Calculated properties

* hydroxylated hexagonal La₂O₃(0001) surface with 10.0 OH/nm², band of the O-H stretch of OH bonded to three La (3 modes per cell) at the reacting site after the step O-H* + MoO2Cl2 → O-MoO2Cl* + HCl, in-plane cell area of 1.2 nm²: r2SCAN+rVV10 (remark: one of several forms of this termination; the product may have lower forms) average bond length for the stretching mode 0.963 angstrom, longitudinal Cartesian force constant between the bonded atoms 49.6 eV/Å²
* reaction of adsorbed MoH₂ with adsorbed hydrogen to form adsorbed MoH and adsorbed H₂ on Mo/Si-terminated tetragonal MoSi₂(110): optB88-vdW//rev-vdW-DF2 (remark: this method puts whole depositions too far uphill) reaction energy relative to isolated adsorbed species, without coadsorbate interactions 0.66 eV
* gas-phase dissociative electron attachment e⁻ + SbCl3(SMe2) → SbCl2(SMe2) + Cl⁻: CCSD(T)//ωB97X-D3(BJ) (remark: not checked against measurements) 0 K thermochemical threshold energy -0.11 eV
* Au at the Σ11 (332)[1-10] symmetric tilt grain boundary in bcc Mo, substituting on the most compressed Mo site, one solute atom per 0.93 nm²: DFT-r2SCAN (remark: this method missed its lab check) segregation energy from substitutional solution in bulk molybdenum (negative when the solute is bound) 0.25 eV
* rhombohedral ZnInGaO₄ (indium gallium zinc oxide) (space group R3m), Be at the Ga position (Be_Ga), ordered model, q = +1, n_def = 1×10²⁰ cm⁻³, T = 300 K, BTE-RTA without phonon-carrier scattering: PBEsol (partly with r2SCAN force constants) + T-matrix and Boltzmann transport (remark: the same calculation in r2SCAN missed its lab check on dopants that give free carriers; the defect's scattering is probably a little low; the real, disordered material conducts heat much less well) phonon frequency at 50% cumulative lattice thermal conductivity 1.3 THz, phonon mean free path (MFP) at which cumulative κ reaches 50% of the total 230 nm
* amorphous SiO₂ surface with 4.1 fluorine atoms per square nanometer, etch step (*O)2SiF2 + H2O(g) → (*O)SiF2(OH) + *OH (H2O breaking the Si-O back bond; once the site has reacted with 1 HF), Si site with initial bond lengths Si-F 1.56, 1.57 Å and Si-O 1.60, 1.60 Å, breaking the 1.60 Å bond, 1.45 nm² cell: HSE06-D3(BJ)//r2SCAN+rVV10 (remark: r2SCAN+rVV10 missed its lab check on barriers; one patch of a glass that a learned potential made; one site of one small amorphous model; the surface is metastable, as it has a lower form) activation energy Ea with respect to the adsorbed reactant state 1.16 eV, transition-state energy relative to the separated reactants 0.76 eV, Ea (reverse) 1.13 eV
* ordered Hf₀.₅Zr₀.₅O₂ (space group P2₁), Ag at the Hf position (Ag_Hf), alloy with an ordered atomic arrangement: r2SCAN with HSE06 band edges (remark: less sure for a partly filled d or f shell; the host's gap may be too narrow) (3-/2-) thermodynamic transition level above the valence band edge 2.98 eV, (3-/2-) thermodynamic transition level below the conduction band edge 2.72 eV
* (2×1) phase of H-covered Ge(001), neutral In atom on Ge's site, A = 1.28 nm² per surface cell: rev-vdW-DF2//r2SCAN+rVV10 (remark: r2SCAN+rVV10 missed its lab check) ΔE_seg (L9 → L1, surface layer), <0 favourable -0.15 eV, segregation energy from the ninth to the second atomic layer, negative if favourable -0.08 eV, third-layer segregation energy between the dimer rows, referenced to the ninth layer, negative if favourable -0.31 eV, segregation energy from the ninth to the third atomic layer (under a dimer row), negative if favourable 0.29 eV, segregation energy from layer 9 to layer 4 (between dimer rows), negative if favorable -0.13 eV, segregation energy from layer 9 to layer 4 (beneath a dimer row), negative if favorable 0.26 eV
* pristine Au(111) slab, band of the Au-Si stretch of Si bonded to Au and three C (mixed with the skeletal bend at Si bonded to Au and three C; one mode per cell) at the reacting site after the step SiMe3(NMe2) → SiMe3* + NMe2*, in-plane cell area of 1.2 nm²: DFT-PBEsol (remark: not checked against measurements; the real surface's full reconstruction is left out; the product may have lower forms) surface-normal component of the infrared intensity per cell 9.0 km/mol
* orthorhombic antipolar HfO₂ (space group No. 61, Pbca) containing europium on 18.8% of its cation sites and charge-balancing oxygen vacancies on 4.69% of its O sites, stress-free, Hf₂₆Eu₆O₆₁ SQS supercell, one configuration: r2SCAN+rVV10 (remark: not checked against measurements; the polar phase is strongly distorted; a more distorted form of the stress-free polar phase is lower; a more distorted form of the stress-free antipolar phase is lower) energy relative to the polar orthorhombic Pca2_1 phase -27.4 meV per formula unit
* gaseous LuO, name: lutetium monoxide: G0W0@ωB97X-D3(BJ)//ωB97X-D3(BJ) (remark: not checked against measurements) vertical ionization energy from occupied level 1 (counted from the HOMO, degenerate levels as one) 7.0 eV, vertical ionization energy from occupied level 2 (counted from the HOMO, degenerate levels as one) 9.4 eV, vertical ionization energy from occupied level 3 (counted from the HOMO, degenerate levels as one) 9.6 eV, vertical ionization energy from occupied level 4 (counted from the HOMO, degenerate levels as one) 15.5 eV, vertical ionization energy from occupied level 5 (counted from the HOMO, degenerate levels as one) 15.8 eV, vertical ionization energy from occupied level 6 (counted from the HOMO, degenerate levels as one) 24.4 eV
* Ge(111), with one H on each top Ge atom, etch step (*Ge)GeH2(OH) + HCl(g) → *GeH + GeH2Cl(OH)(g) (HCl breaking the last Ge-Ge back bond), 1.25 nm² cell: r2SCAN+rVV10 d(Ge–H) of the new bond in the product 1.54 angstrom